{"compound": "InAlS3", "space_group": "R3c", "system": "+2% biaxial strain in the (0001) plane", "method": "PBEsol", "volume [Å³ per atom]": 19.7}
{"compound": "FeIrNiV", "space_group": "No. 47", "system": "+1% (001) biaxial strain", "method": "optB86b-vdW", "remark": "doubtful", "calculated band gap [eV]": 0.00}